formula & system & method & remark & result \\
\hline
P-site-doped InP (F-43m) with 6.1×10²⁰ Si atoms per cm³ (3.12% of that sublattice) & periodic array of neutral dopants, at the undoped r2SCAN+rVV10 lattice, no spin-orbit coupling & TASK on r2SCAN geometries & not checked against measurements & impurity scattering potential for holes (rms matrix element times cell volume) at q = 0.53 Å⁻¹ and 0.23 eV from the valence band edge 110 eV Å³ \\
Si-site-doped SiGe (F-43m) with 2.2×10²⁰ B atoms per cm³ (0.926% of that sublattice) & ordered alloy, periodic array of neutral dopants, at the undoped r2SCAN lattice, no spin-orbit coupling & TASK on r2SCAN geometries & not checked against measurements & impurity scattering potential for holes (rms matrix element times cell volume) at q = 0.38 Å⁻¹ and 0.14 eV from the valence band edge 50 eV Å³ \\
InAs (space group F-43m) doped with Mg to 1.1×10²¹ cm⁻³ (6.25% substitution of In) & periodic array of neutral dopants, at the undoped r2SCAN+rVV10 lattice, no spin-orbit coupling & r²SCAN & not checked against measurements & impurity scattering potential for holes (rms matrix element times cell volume) at q = 0.73 Å⁻¹ and 0.26 eV from the valence band edge 19 eV Å³ \\
Si-site-doped SiGe (F-43m) with 8.7×10²⁰ B atoms per cm³ (3.7% of that sublattice) & ordered alloy, periodic array of neutral dopants, at the undoped r2SCAN lattice, no spin-orbit coupling & TASK on r2SCAN geometries & not checked against measurements & impurity scattering potential for holes (rms matrix element times cell volume) at q = 0.65 Å⁻¹ and 0.43 eV from the valence band edge 17 eV Å³ \\
GaAs (space group F-43m) doped with C to 1.4×10²¹ cm⁻³ (6.25% substitution of As) & periodic array of neutral dopants, at the undoped r2SCAN lattice, no spin-orbit coupling & TASK on r2SCAN geometries & not checked against measurements & impurity scattering potential for holes (rms matrix element times cell volume) at q = 0.78 Å⁻¹ and 0.29 eV from the valence band edge 45 eV Å³ \\
Ge (Fd-3m) doped with 0.781 at.% substitutional B (3.4×10²⁰ cm⁻³) & periodic array of neutral dopants, at the undoped r2SCAN lattice, no spin-orbit coupling, conduction band edge taken at L & TASK on r2SCAN geometries & not checked against measurements & impurity scattering potential for holes (rms matrix element times cell volume) at q = 0.48 Å⁻¹ and 0.28 eV from the valence band edge 18 eV Å³ \\
diamond-cubic Ge (Fd-3m) with 3.12% of its atoms replaced by Ga (1.4×10²¹ cm⁻³) & periodic array of neutral dopants, at the undoped r2SCAN lattice, no spin-orbit coupling, conduction band edge taken at L & LAK on r2SCAN geometries & not checked against measurements & impurity scattering potential for holes (rms matrix element times cell volume) at q = 0.78 Å⁻¹ and 0.40 eV from the valence band edge 77 eV Å³ \\
Si (Fd-3m) doped with 1.85 at.% substitutional Ga (9.2×10²⁰ cm⁻³) & periodic array of neutral dopants, at the undoped r2SCAN lattice, no spin-orbit coupling & LAK on r2SCAN geometries & not checked against measurements & impurity scattering potential for holes (rms matrix element times cell volume) at q = 0.67 Å⁻¹ and 0.38 eV from the valence band edge 44 eV Å³ \\
Ga-site-doped GaAs (F-43m) with 8.1×10²⁰ Zn atoms per cm³ (3.7% of that sublattice) & periodic array of neutral dopants, at the undoped r2SCAN lattice, no spin-orbit coupling & LAK on r2SCAN geometries & not checked against measurements & impurity scattering potential for holes (rms matrix element times cell volume) at q = 0.64 Å⁻¹ and 0.34 eV from the valence band edge 35 eV Å³ \\
Ge (Fd-3m) doped with 0.463 at.% substitutional Ga (2.0×10²⁰ cm⁻³) & periodic array of neutral dopants, at the undoped r2SCAN lattice, no spin-orbit coupling, conduction band edge taken at L & TASK on r2SCAN geometries & not checked against measurements & impurity scattering potential for holes (rms matrix element times cell volume) at q = 0.37 Å⁻¹ and 0.16 eV from the valence band edge 75 eV Å³ \\